KTlTe3 (Imm2)
functional: r2SCAN+rVV10
energy of formation: -0.5 eV per atom